Simulation summary

formula  system  theory  remark  result
amorphous SiO<sub>2</sub> with 4.1 OH per 100 Å² of surface  reaction Ru(tmm)(CO)3 → Ru(tmm)(CO)2* + CO (Ru(tmm)(CO)3 = tricarbonyl(trimethylenemethane)ruthenium) at a full inhibitor layer of benzotriazole (bound by benzotriazole + OH* → C6H4N3* + H2O; 2.1 per nm²), less one molecule per cell,, A = 1.45 nm² per cell  r2SCAN+rVV10  not checked against measurements; a lower path may exist; from a constrained structure, not a true saddle; one patch of a glass that a learned potential made; the reference layer relaxed to a lower form; the slab has a lower form  E<sub>TS</sub> − E(separated reactants) 1.45 eV; activation barrier from the adsorbed state 2.19 eV; inhibitor-induced shift in transition-state energy (inhibited minus uninhibited surface, each at its best site) 0.42 eV
amorphous Ta<sub>2</sub>O<sub>5</sub> with 4.7 OH per 100 Å² of surface  reaction MoCl5 → MoCl4* + Cl* at a full inhibitor layer of acetylacetone (enol) (bound by Hacac + OH* → C5H7O2* + H2O; 3.1 per nm²), A = 1.27 nm² per cell  optB88-vdW//r2SCAN+rVV10  not checked against measurements; from a constrained structure, not a true saddle; one patch of a glass that a learned potential made; other bonds change too; the slab has a lower form  E<sub>TS</sub> − E(separated reactants) -0.55 eV; activation barrier from the adsorbed state 0.63 eV
bare W(110)  reaction Hf(MeCp)2Me(OMe) → C14H19HfO* + H* (by C-H scission; Hf(MeCp)2Me(OMe) = methoxo(methyl)bis(methylcyclopentadienyl)hafnium) at a full inhibitor layer of acetic acid (bound by AcOH → C2H3O2* + ½ H2; 7.4 per nm²), less one molecule per cell,, 1.48 nm² cell  rev-vdW-DF2//r2SCAN+rVV10  not checked against measurements; an unconfirmed saddle  E<sub>TS</sub> − E(separated reactants) 2.11 eV; activation barrier from the adsorbed state 2.56 eV; inhibitor-induced shift in transition-state energy (inhibited minus uninhibited surface, each at its best site) 4.50 eV
Al<sub>2</sub>SiO<sub>5</sub> (amorphous)  reaction Si-O + NH3 → Si-NH2 + H-O of one molecule with one Si-O bond, typical-bond average, N = 3  r2SCAN+rVV10  barely checked against measurements; a learned potential made the glass; probably about 0.2 eV too low, to judge by coupled cluster on molecules; the search is unsure in glasses with a metal; at some sites the attacked bond doesn't fully break; at some sites a higher saddle may lie on the way  relative TS energy ΔE<sub>TS</sub> (w.r.t. the gas-phase reactant and guest-free glass) 2.16 eV
amorphous hydrogenated silicon carbonitride (a-SiCN:H) containing 39 at.% hydrogen (Si<sub>36</sub>N<sub>22</sub>C<sub>28</sub>H<sub>54</sub> model)  reaction Si-CH3 + HCl → Si-Cl + CH4 of one molecule with one Si-CH3 bond, typical-bond average, N = 3  r2SCAN on r2SCAN+rVV10 geometries  barely checked against measurements; the glass is a bond-switching model; probably about 0.2 eV too low, to judge by coupled cluster on molecules; many such bonds gave no path; at some sites a higher saddle may lie on the way  relative TS energy ΔE<sub>TS</sub> (w.r.t. the gas-phase reactant and guest-free glass) 1.46 eV; transition-state energy above the molecule's lowest state beside the bond 1.67 eV
amorphous HfO<sub>2</sub> with 6.7 OH per 100 Å² of surface  reaction O-H* + Hf(NEtMe)4 → O-Hf(NEtMe)3* + HNEtMe (Hf(NEtMe)4 = tetrakis(ethylmethylamido)hafnium) at a full inhibitor layer of (dimethylamino)trimethylsilane (bound by SiMe3(NMe2) + H* → SiC3H9* + C2H7N; 2.5 per nm²), less one molecule per cell,, A = 1.19 nm² per cell  rev-vdW-DF2//r2SCAN+rVV10  not checked against measurements; one patch of a glass that a learned potential made; the top may be a constrained point on the way into the layer  E<sub>TS</sub> − E(separated reactants) -0.12 eV; inhibitor-induced shift in transition-state energy (inhibited minus uninhibited surface, each at its best site) 1.64 eV
bare Cu(111)  reaction [C4H4N]* + HfCp(NMe2)3 → NMe2* + [C4H4N]Hf(C5H5)(NMe2)2* (HfCp(NMe2)3 = (cyclopentadienyl)tris(dimethylamido)hafnium) at a full inhibitor layer of pyrrole (bound by pyrrole → C4H4N* + ½ H2; 4.0 per nm²), less one molecule per cell,, 1.48 nm² cell  r2SCAN+rVV10  not checked against measurements; from a constrained structure, not a true saddle  E<sub>TS</sub> − E(separated reactants) -0.21 eV; activation barrier from the adsorbed state 0.96 eV
H-containing amorphous SiOCN (11 at.% H, simulated as Si<sub>40</sub>O<sub>40</sub>N<sub>18</sub>C<sub>10</sub>H<sub>14</sub>)  reaction Si-N + HF → Si-F + H-N of one molecule with one Si-N bond, one scissile bond (1.73 Å, chosen for a low TS), attacked Si center bonded to 2 O, 1 N and 1 C, leaving-group N to 3 Si at 107° and 135° to the scissile bond  r2SCAN on r2SCAN+rVV10 geometries  barely checked against measurements; the glass is a bond-switching model; probably about 0.2 eV too low, to judge by coupled cluster on molecules; the highest of 2 saddles; the attacked bond doesn't fully break  relative TS energy ΔE<sub>TS</sub> (w.r.t. the gas-phase reactant and guest-free glass) 0.18 eV; transition-state energy above the molecule's lowest state beside the bond 0.67 eV